Simulation summary

crystal & symmetry & functional & result \\
\hline
trigonal RuKRbCl$_{6}$ & P312, trigonal & r²SCAN+rVV10 & quadrupole coupling size (K) 2.45 MHz; highest NQR line (K) 1.22 MHz; field gradient Vzz (Ru) 21.6 ×10²¹ V/m²; field gradient's asymmetry (Ru) 0.01; quadrupole coupling size (Ru) 240 MHz; highest NQR line (Ru) 72.0 MHz \\
orthorhombic Au$_{6}$Y$_{5}$Ca & Cmmm, orthorhombic & DFT (r2SCAN) & colour CIELAB (L*) 70; colour CIELAB (a*) 9; colour CIELAB (b*) 15; colour CIELAB (C*) 18 \\
monoclinic Sc$_{4}$SiAsSe$_{2}$ & P2/m, monoclinic & DFT (r2SCAN) & states at the Fermi level 0.25 per eV per atom \\
monoclinic Ga$_{2}$In$_{3}$Mg & C2/m, monoclinic & DFT (r2SCAN) & unscreened plasma energy of free electrons 6.09 eV; least unscreened plasma energy over polarisations 5.52 eV; lowest plasmon 11.94 eV; plasmonic quality −ε1/ε2 at 633 nm 1.2; sunlight absorbed by an opaque piece 16 %; daylight through a 10 nm film 11 % \\
AgZrO(PO4) & C2/c & hybrid DFT (HSE06) & theoretical band gap 4.70 eV \\
SrLu2F8 & C2/m & DFT (r2SCAN) & hole mass (at 6° from [10−1]) 3.5 m_e; hole mass (along b) 9.2 m_e; hole mass (at 22° from the normal to the ab plane) 18 m_e \\
cubic PtNb$_{6}$Ge & Pm$\bar{3}$, cubic & DFT (r2SCAN) & net magnetic moment 0.18 μB per atom \\
monoclinic IrPd$_{3}$Na$_{4}$O$_{8}$ & C2/m, monoclinic & DFT (r2SCAN) & magnetisation 0.061 T; spin polarisation at Fermi level -100 % \\
RbAg2IrBr8 & P-1 & hybrid DFT (HSE06) & theoretical band gap 0.00 eV \\
VSb2F8 & C2/c & r²SCAN+U & mean Bader basin volume (V) 10.5 Å³; mean Bader basin volume (Sb) 20.7 Å³; mean Bader basin volume (F) 16.0 Å³ \\
monoclinic Sn$_{3}$S$_{4}$ & C2/m, monoclinic & hybrid DFT (HSE06) & theoretical least direct gap 0.74 eV; theoretical band gap with spin-orbit coupling 0.74 eV; theoretical least direct gap with spin-orbit coupling 0.74 eV \\
orthorhombic LaBa$_{2}$F$_{8}$ & Immm, orthorhombic & DFT (r2SCAN) & colour CIELAB (L*) 21; colour CIELAB (a*) 5; colour CIELAB (b*) 0.00; colour CIELAB (C*) 5 \\